First-principles data

compound  symmetry  case  method  remark  result
free-standing (-111) slab of monoclinic (P21/c) ZrO2 with 6 cation layers  -  bare, defects per 44 Å²: 1 Mg on Zr and 1 V_O, dopant position: cation layer 2 (surface = 1)  r2SCAN+rVV10  not checked against measurements; includes a move of the O vacancy to the surface  average effective coordination number (ECN) of magnesium atoms 6.1; average Mg bond length 2.172 Å; average atoms-in-molecules (AIM) charge on magnesium 1.72 e; shortest Mg–V_O distance 4.68 Å; average change in bond vectors far from the dopants 0.05 Å
single Cu adatom on Al(111) with 0.25 ML Bi substituted into the top layer  -  -  transition-state theory on RPBE  not checked against measurements; the search for paths was incomplete; a lower route may have been missed; a lower site may have been missed; the adatom is metastable, as it's lower once it enters or rearranges the surface; the adatom is partly embedded, or the surface buckles under it; the added element's arrangement is assumed; the prefactor is assumed, and may be tenfold off  per-path rate constant for hopping in the lowest-barrier direction at 25 °C 1.8e+07 s⁻¹; per-path rate constant for hopping in the lowest-barrier direction at 100 °C 3e+08 s⁻¹; per-path rate constant for hopping in the lowest-barrier direction at 250 °C 7.7e+09 s⁻¹; per-path rate constant for hopping in the lowest-barrier direction at 400 °C 5e+10 s⁻¹
Hf0.5Zr0.5O2:La,F (P21/c monoclinic) with 12.5% cation-site La and 6.25% anion-site F  -  0 GPa, Hf14Zr14La4O60F4 quasirandom supercell, single configuration  DFT-HSE06  not checked against measurements  shortest pseudocubic lattice parameter 5.231 Å; second-longest pseudocubic lattice parameter 5.248 Å; longest cell edge in the pseudocubic setting 5.398 Å
perovskite (SrTiO3)_8 containing 4 substitutional Ba at Sr positions  -  one quasi-random cell, (111) film at 0% biaxial strain, space group Cc, pseudocubic axes a ≤ b ≤ c  DFT-PBEsol  the same calculation in r2SCAN+rVV10 missed its lab check; for one orientation of the dopants; the cell is polar, so this may be a frozen ferroelectric's response; r2SCAN+rVV10 missed a lab check of how strain shifts anatase's soft mode; omits the quantum motion that keeps real SrTiO3 non-polar  soft-mode frequency (E ∥ a) 91 1/cm; soft phonon frequency for polarization along b 136 1/cm; soft-mode wavenumber along c 136 1/cm; fraction of the a-axis ionic permittivity due to the soft mode 0.21; Δε_soft/ε_ion along b 0.31; fractional soft-mode contribution to ε_ion along c 0.31
amorphous ternary oxide containing indium and gallium in a mole ratio of 2 to 1  -  In atom (bonded to 6 O; 3.81 Å from the defect) at interstitial H (charge -1; as H on metal; nearest metals In at 1.8 Å, In at 2.0 Å, Ga at 2.4 Å, Ga at 3.3 Å and Ga at 3.6 Å)  DFT-r2SCAN  not checked against measurements; a learned potential made the glass; usually not the lowest form at this charge; without the cell's charged background, about 0.2 eV higher per unit of positive charge; with the core hole its sign may differ  In 1s binding energy shift in the initial-state approximation, relative to the In mean in the pristine film -0.36 eV; initial-state contribution to the In 1s binding energy shift, referenced to the same atom with no defect present -0.40 eV
hexagonal Ru  P63/mmc, No. 194  freestanding 0.68 nm (11-20) film, 5-atomic-layer slab, ordered F adsorption on the top side at a coverage of 5 × 10¹⁴ atoms/cm², conduction along [0001] at 300 K  PBEsol on rescaled r2SCAN geometries  not checked against measurements; functionals differ widely on its moments  conductance per unit width in the ballistic limit 9.51 G₀/nm; Sharvin conductance per unit area 1.09 ×10¹⁵ S/m²; area-normalized ballistic conductance relative to bulk 0.646; CRTA conductivity divided by the bulk value at identical τ 0.236; ballistic conductance ratio G/G_clean (same crystallographic direction) 0.766
amorphous HfO2 on amorphous Al2O3  -  O atom (bonded to 4 Hf at 2.11 to 2.59 Å; 4.5 Å from the defect's centre; 3.4 Å into the amorphous HfO2 from the other interface) at an O vacancy (charge +1; spin moment 1 μB; 4.1 Å into the amorphous HfO2 from the interface) in a stack  r2SCAN ΔSCF on HSE06 geometries  atoms' shifts narrowly missed their lab check; one small model of the interface; the mean of any spin-split line; includes a wider rearrangement of the stack  O 1s binding energy shift with respect to the same atom without the defect 0.22 eV
amorphous ternary oxide containing indium and zinc in a mole ratio of 1 to 2  -  In atom (bonded to 5 O and 1 H; to 5 O without the defect; 1.96 Å from the defect) at interstitial H (charge -1; as H on metal; nearest metals Zn at 1.8 Å, In at 2.0 Å, Zn at 2.8 Å, Zn at 3.0 Å and In at 3.0 Å)  LAK on r2SCAN geometries  such values missed their lab check, which had only other elements; a learned potential made the glass; usually not the lowest form at this charge  indium-115 quadrupolar coupling C_Q -123 MHz
F-terminated amorphous SiO2 (4.1 F nm⁻²)  -  surface Si atom (bonded to 4 O, and to O of the adsorbate; 3.1 Å below the adsorbate-free surface's top heavy atom) beside intact adsorbed BuPO3H2, surface coverage 0.69 nm⁻²  HSE06 ΔSCF on r2SCAN+rVV10 geometries  its lab check passed, but had no case like this; one small patch, and a learned potential made the glass; the surface is metastable, as it has a lower form  Si 2p3/2 binding energy (referenced to the vacuum level of the adsorbate-free surface, calibrated to one measured line) 109.61 eV; binding energy offset of the silicon 2p3/2 photoemission peak from the substrate's own peak 0.05 eV
GaSb (F-43m) with 6.25% of the Sb atoms replaced by S (1.1×10²¹ cm⁻³)  -  periodic doping, neutral charge state, lattice vectors held at pristine r2SCAN+rVV10 values, SOC off  DFT-r2SCAN  the same calculation in HSE06 missed its lab check  Burstein–Moss shift of the undoped host at the same electron concentration in the rigid-band approximation 0.712 eV; electron effective mass from the plasma frequency (undoped host, rigid bands, same n) 0.204 m_e; unscreened plasma energy Ep for an equal density of conduction electrons in the frozen band structure of the undoped crystal 2.72 eV
zinc-blende GaAs  F-43m  As on Ga's site next to Be on Ga's site, charge 0, Cs symmetry, local vibrational mode: the 3rd highest of 3  DFT-r2SCAN  -  harmonic frequency ω 447 1/cm; harmonic vibrational frequency (64-site supercell, single k-point) 463 1/cm
alpha-Al2O3  R-3c  interstitial Ru, charge +1, spin 1/2, about Ci symmetry, nucleus: Al with 6 O at 1.84 to 2.05 Å, 2.84 Å from the atom with the most spin, mean of 2 alike  PBEsol on HSE06 geometries  the isotropic part lacks core polarization  ²⁷Al isotropic hyperfine coupling constant -2.94 MHz; ²⁷Al anisotropic hyperfine constant b (A∥ = a + 2b) 0.72 MHz
amorphous ternary oxide containing indium and zinc in a mole ratio of 1 to 3  -  O atom (bonded to 3 In; to 4 In without the defect; 2.80 Å from the defect) at an O vacancy holding one H (charge +1; as H on metal; the missing O was bonded to 2 In and 2 Zn; nearest metals Zn at 1.9 Å, Zn at 2.2 Å, In at 2.4 Å, In at 2.4 Å and Zn at 3.1 Å)  DFT-r2SCAN  not checked against measurements; a learned potential made the glass; without the cell's charged background, about 0.2 eV higher per unit of positive charge; with the core hole its sign may differ  O 1s binding energy shift in the initial-state approximation, relative to the O mean in the pristine film 0.63 eV; initial-state contribution to the O 1s binding energy shift, referenced to the same atom with no defect present 0.28 eV
fluorinated m-ZrO2(-111), F areal density 18.0 × 10¹⁴ cm⁻²  -  ligand transfer F* + SiCl4 → Cl* + SiFCl3, which hands Cl to a top Zr atom (originally bonded to 5 F and 3 O; already with 1 Cl in place of as many F), 1.33 nm^2 surface supercell  r2SCAN+rVV10  not checked against measurements; the starting surface has a lower form; the surface is metastable, as it has a lower form  binding energy of the reactant on the surface before reaction (negative if bound) -0.45 eV; ΔE_rxn (separated reactants → adsorbed products, before desorption) 0.19 eV; energy of the separated products relative to the separated reactants, in the most stable surface configuration found 0.05 eV
cubic Cu  Fm-3m, No. 225  diffusion of interstitial Br, via kick-out of Cu by Br, at the highest saddle point of the 3D diffusion path, Br coordinated by 12 Cu, host Cu displaced from its lattice sites  DFT-r2SCAN  -  Br vibrational energy ħω (lowest of three modes, frozen host lattice) 14 meV; second-lowest of the three local vibrational mode energies of Br (host atoms fixed) 14 meV; ħω_max of the three Br modes (fixed host) 18 meV
unmodified AlN (10-10) surface  -  ordered monolayer of the carboxylic acid C12H24O3 (R-COOH → RCOO* + H*, R = 11-hydroxyundecyl, H* on a surface anion), 2.59 molecules per square nanometre, with 2 in the computational cell  BEEF-vdW on rev-vdW-DF2 geometries  not checked against measurements  average reaction energy per adsorbate (uncoated surface and gas as reference, negative = favourable) -5.04 eV